{"formula": "Ti3Ir2NiInAl2", "sg": "Amm2", "case": "neutral nickel antisite on the iridium site, 27 atoms/cell", "xc": "PBEsol", "density of states within about 0.4 eV of the Fermi level [states/eV per atom]": 0.534}
{"formula": "Mg3Y3CuSi2", "sg": "P-62m", "case": "hafnium dopant on an yttrium site, 1 in every 9 substituted", "xc": "HISS", "density of states within about 0.4 eV of the Fermi level [states/eV per atom]": 0.302}